{"formula": "gas-phase insertion reaction of SiCl2 with MoO2I2 giving MoO2(SiCl2I)I", "xc": "ωB97X-D3(BJ)", "remark": "a species has a lower, rearranged form", "Hirshfeld charge on Mo in the product [e]": 0.69, "Hirshfeld charge on Si in the product [e]": 0.16}
{"formula": "gas-phase reaction MoOCl4 + Si(NH2)(OSiH3)3 → Mo(NHSi(OSiH3)3)(OH)Cl4", "case": "second reactant: a molecular model of an amino group on oxide; surface modeled: silicon oxynitride", "xc": "ωB97X-D3(BJ)", "Hirshfeld charge on Mo in the product [e]": 0.81}
{"formula": "homogeneous gas reaction MoO2Cl2 + CH4 → Mo(CH3O)(OH)Cl2 (addition route)", "xc": "ωB97X-D3(BJ)", "Hirshfeld charge on Mo in the product [e]": 0.75, "Hirshfeld charge on C in the product [e]": -0.02}
{"formula": "the gas-phase oxidative addition MoCp(CO)(NO) + HI → MoHCpI(CO)(NO)", "xc": "ωB97X-D3(BJ)", "Hirshfeld charge on Mo in the product [e]": 0.39}
{"formula": "formation of MoH(CH3O)(CO)5 from Mo(CO)5 and CH3OH by gas-phase oxidative addition", "xc": "ωB97X-D3(BJ)", "Hirshfeld charge on Mo in the product [e]": 0.32}
{"formula": "gas-phase reaction MoOF4 + SiH(OSiH3)3 → MoH(OSi(OSiH3)3)F4", "case": "second reactant: a molecular model of a hydride; surface modeled: silica", "xc": "ωB97X-D3(BJ)", "Hirshfeld charge on Mo in the product [e]": 1.02, "q(Si) at the reaction center of the product molecule (Hirshfeld) [e]": 0.62}
{"formula": "gas-phase reaction Mo(CO)5 + Si(OH)(CH3)(OSiH3)2 → MoH(OSi(CH3)(OSiH3)2)(CO)5", "case": "second reactant: a molecular model of a silanol beside a methyl; surface modeled: a low-k organosilicate", "xc": "ωB97X-D3(BJ)", "remark": "the product's new H bridges the metal and a ligand's carbon", "Hirshfeld charge on Mo in the product [e]": 0.35}
{"formula": "gas-phase oxidative addition Mo(CH2CHCH2)Cp(CO) + HI → MoH(CH2CHCH2)CpI(CO)", "xc": "ωB97X-D3(BJ)", "Hirshfeld charge on Mo in the product [e]": 0.39}